Calculated properties

halfway point of 1/6[11-2] slip on the (111) plane in random fcc Al0.667Zn0.333, segregation-free by r2SCAN meta-GGA (remark: not checked against measurements) → γ_GSF 181 mJ/m²
interstitial H in amorphous In-Ga-Zn oxide (In:Ga:Zn = 1:3:6), Fermi level at the conduction band minimum, against ½H2 by HISS (remark: a learned potential made the glass; not checked against measurements) → standard deviation across samples of the minimum formation energy over all sites, charge +1 0.17 eV, standard deviation across samples of the formation energy at the most stable site in charge state -1 (hydride only for charge -1) 0.37 eV
free-standing hexagonal BN monolayer with one B atom replaced by Be by HSE06 hybrid DFT (remark: depends on the cell's size; not checked against measurements) → formation energy when neutral (from hcp Be and α-B) 3.97 eV
pristine (001) facet of C54-type TiSi2, C atom (bonded to 2 O and C, and to Si of the surface) of intact adsorbed EtCOOH, adsorbed at a surface density of 0.64 × 10¹⁴ per cm² by r2SCAN ΔSCF on r2SCAN+rVV10 geometries (remark: its lab check passed, but had no case like this; the thin slab distorts; the surface is metastable, as it has a lower form; a bond of the surface opens) → binding energy E_b of the carbon 1s level with respect to the Fermi energy after calibration to one experimental line 287.22 eV
amorphous In-Ga-Zn-O (In:Ga:Zn = 4:1:1), In atom (neighbours O at 2.11, 2.12, 2.14, 2.19, 2.24 and 2.38 Å; nearest metal In at 3.13 Å; 4.39 Å from the defect) at an O vacancy holding one H (charge 0; as H on metal; the missing O was bonded to 3 In and 1 Zn; nearest metals In at 1.9 Å, Ga at 1.9 Å, In at 2.5 Å, In at 3.0 Å and Zn at 3.0 Å) by HSE06 on r2SCAN geometries (remark: not checked against measurements; a learned potential made the glass; the structure isn't a minimum in HSE06; it may ionize in a larger cell; this method's Ga and In couplings were 30 to 70% too small in two measured radicals; the isotropic part lacks core polarization; this form is never the stable one in HSE06) → ¹¹⁵In isotropic hyperfine coupling constant 34.9 MHz, ¹¹⁵In A-tensor principal value (smallest by absolute value) 34.1 MHz, ¹¹⁵In hyperfine coupling tensor principal component (intermediate in magnitude) 34.4 MHz, ¹¹⁵In hyperfine coupling tensor principal component (largest in magnitude) 36.2 MHz
gaseous W(C6H6)2, from the crystal with space group Pa-3, 4 formula units per primitive cell, hypothetical packing copied from the Cr analogue by r2SCAN on geometries relaxed in each spin → energy of the S = 1 state relative to the S = 0 state 129 kJ/mol
amorphous In-Ga-Zn oxide (In:Ga:Zn = 2:1:2), O atom (neighbours Zn at 1.90 Å (which has 4 O), In at 2.13 Å (6 O), In at 2.15 Å (5 O); 3.86 Å from the defect) at an O vacancy holding one H (charge -1; as H on metal; the missing O was bonded to 3 In and 1 Ga; nearest metals Ga at 1.6 Å, In at 2.2 Å, In at 2.4 Å, In at 2.5 Å and Ga at 3.4 Å) by r2SCAN ΔSCF (remark: not checked against measurements; a learned potential made the glass; it may ionize in a larger cell; metals trap two of the electrons, and in HSE06 such forms are almost never as stable as charge +1; includes a lasting rearrangement of the glass; without the cell's charged background, about 0.2 eV higher per unit of positive charge) → ΔBE(O 1s) relative to the O mean in the defect-free film -0.72 eV
Zr_S in free-standing monolayer 1T-ZrS2 by r2SCAN+rVV10 + spin-orbit coupling (remark: such values missed their lab check) → (2+/1+) CTL above the VBM 0.73 eV, (2+/1+) CTL below the CBM 0.77 eV, Fermi-level position of the +2/+1 charge-state transition, with the vacuum level as zero -6.03 eV, (1−/2−) CTL above the VBM 2.01 eV, (1−/2−) CTL below the CBM -0.52 eV, Fermi-level position of the -1/-2 charge-state transition, with the vacuum level as zero -4.75 eV
an O vacancy in amorphous In-Ga-Zn oxide (In:Ga:Zn = 1:2:1), 171-atom sample no. 6 by r2SCAN meta-GGA (remark: a learned potential made the glass; not checked against measurements) → minimax barrier for long-range diffusion starting at the lowest-energy site, charge state +2 1.31 eV
quartz (SiO2) (P3221), pair made of magnesium on the silicon site and tin on the silicon site (Mg_Si–Sn_Si), spin-polarized, total moment 1 μB at charge state -1 and 0 μB at charge state -2, not the lowest-energy structure but a metastable one at charge state -2 by r2SCAN meta-GGA → configuration-coordinate difference ΔQ between the q = -1 and q = -2 equilibrium geometries 4.15 amu^½ Å, largest single-atom relaxation between charge states -1 and -2 0.41 Å
a-In-Zn-O (cation ratio In:Zn = 2:1), In atom (bonded to 5 O; to 6 O without the defect; 3.59 Å from the defect) at interstitial H (charge +1; as a hydroxyl; nearest metals In at 2.6 Å, In at 2.6 Å, Zn at 2.7 Å, Zn at 2.8 Å and Zn at 3.0 Å) by HSE06 on r2SCAN geometries (remark: such values missed their lab check, which had only other elements; a learned potential made the glass; includes a lasting rearrangement of the glass) → ¹¹⁵In NQCC (C_Q) -245 MHz
isolated slab with 8 metal-atom layers built from bulk ferroelectric Pca21 ZrO2 in the (001) orientation, polar axis [001], 2 H2O added to each side of the 27 Å² surface cell, positive and negative refer to the as-cut polarization by LDA on r2SCAN+rVV10 geometries (remark: not checked against measurements) → polymorph energy of the bulk from which the slab was cut, measured from the monoclinic (P21/c) bulk 40.1 meV per cation
interstitial H atom in the vicinity of the a-Al2O3/a-InGaZnO4 interface, d = 4.7 Å from interface 1 into a-InGaZnO4, bonding: 1 O (q = +1), 1 In + 1 Zn (q = -1) by HSE06 hybrid DFT (remark: one site in one model; one charge is only metastable; the glass itself may hold the carrier; includes a wider rearrangement of the stack; not converged with the cell's size; its depth differs with its charge; this method missed its lab check) → thermodynamic transition level ε(+1/-1) relative to the valence band maximum of amorphous InGaZnO4 3.48 eV, thermodynamic transition level (+1/-1), energy below the conduction band minimum of amorphous InGaZnO4 -0.86 eV, thermodynamic transition level ε(+1/-1) relative to the valence band maximum of amorphous Al2O3 3.05 eV, thermodynamic transition level (+1/-1), energy below the conduction band minimum of amorphous Al2O3 2.39 eV
ZrO2/SiO2 (IL)/Si(001), Zr atom (bonded to 5 O at 1.96 to 2.19 Å; 0.7 Å into the amorphous SiO2 from the SiO2/ZrO2 interface nearest the channel's upper face) in a stack by HSE06 ΔSCF (remark: atoms' shifts narrowly missed their lab check; one small model of the interface; a final state kept from drawing electrons into an empty level; includes this model's interface dipole) → Zr 3d BE shift (reference: mean peak position inside the amorphous ZrO2 film) 0.68 eV
amorphous Al2O3 with 7.2 OH per nm², N atom (bonded to 2 H and C, and to Al of the surface) of intact adsorbed BuNH2, coverage 0.90 per nm² by r2SCAN+rVV10 (remark: one small patch, and a learned potential made the glass; the surface is metastable, as it has a lower form) → bond length d(N-H) 1.02 Å, bond length d(N-C) 1.49 Å, N–Al bond length to the surface 2.06 Å, z − z(top heavy atom of the adsorbate-free surface) 0.1 Å
isolated slab with 5 metal-atom layers built from bulk ferroelectric Pca21 HfO2 in the (010) orientation, without surface passivation, polar axis along [001] by PBEsol on r2SCAN+rVV10 geometries (remark: not checked against measurements) → polymorph energy of the bulk from which the slab was cut, measured from the monoclinic (P21/c) bulk 60.0 meV per cation
ScAl7N8 (Cm), hafnium on the aluminum site (Hf_Al), ordered alloy, 2a site coordinated by 4 N at an average distance of 1.91 Å, under the growth conditions most favorable for this defect, Δμ_Hf = -3.52 eV and Δμ_Al = -2.23 eV relative to the elemental phases by r2SCAN with HSE06 band edges (remark: the host itself is unstable; the chemical potentials are unsure; not checked against measurements) → formation energy in the +1 charge state with the Fermi level at the valence band maximum -1.34 eV, formation energy in the -1 charge state with the Fermi level at the valence band maximum 8.40 eV, formation energy in the -2 charge state with the Fermi level at the valence band maximum 14.24 eV, midgap formation energy 1.33 eV
gaseous ZrHCl, name: chlorohydridozirconium by B2GP-PLYP-D3(BJ)//ωB97X-D3(BJ) (remark: not checked against measurements) → first vertical ionization energy 7.25 eV, IP_ad 7.02 eV, adiabatic electron affinity 1.05 eV, VDE of the anion 1.15 eV
acetic acid adsorbed on fluorinated bixbyite Y2O3(111), with 3.1 bridging F per nm², 0.52 intact molecules per nm² by ωB97M-V//r2SCAN+rVV10 (remark: not checked against measurements; at best metastable, as a reacted form is lower in r2SCAN+rVV10) → E_ad (negative values indicate attraction to the surface) -1.37 eV
gaseous Mo(CF3)F5⁻, doublet, anion of: pentafluoro(trifluoromethyl)molybdenum by ωB97X-D3(BJ) → zero-point vibrational energy 0.660 eV
non-defect In-O bond near the interface of a-In3GaZn2O8 covered by a-HfO2, 2.3 Å into the amorphous In3GaZn2O8 from interface 1, total charge 0, reaction: among the atoms of In-O + HF, a step that breaks O-H and forms O-H by r2SCAN + harmonic transition-state theory (remark: one path at one site in one model; a more direct path may be much lower; only H's modes are counted; no tunnelling; not checked against measurements) → KIE (k_H/k_D) of the forward reaction at 125 °C 1.6, KIE (k_H/k_D) of the forward reaction at 400 °C 1.4, H/D KIE for the reverse step at 125 °C 1.9, H/D KIE for the reverse step at 400 °C 1.6
CO2 adsorbed on bare Cu2O(111), coverage 0.81 per nm², intact by r2SCAN+rVV10 (remark: distant slab atoms move, so it may depend on the cell's size; the surface is metastable, as it has a lower form) → E_ad (negative values indicate attraction to the surface) -0.38 eV
the aqueous oxidation of the Ge-Si bond of GeH(GeH3)2-SiH3 (a cluster model of SiGe) by peracetic acid, 3 further explicit waters, etchant at 1 mol/L, one-step oxidation by ωB97M-V/SMD//B3LYP-D4 (remark: this method missed its lab check; ωB97M-V's barriers for Ge and SiGe are far above those from measured etch rates) → activation free energy at 25 °C (largest rise from the reactants or any earlier minimum) 110.3 kJ/mol, log10 of the Eyring rate constant per bond (s⁻¹) at 25 °C and 1 M etchant -6.5, log10 of the bimolecular Eyring rate constant per bond (L mol⁻¹ s⁻¹, 25 °C, dilute limit) -6.5
gaseous Co(CO)3, name: tricarbonylcobalt by r2SCAN-D4//ωB97X-D3(BJ) → first vertical ionization energy 8.31 eV, IP_ad 7.81 eV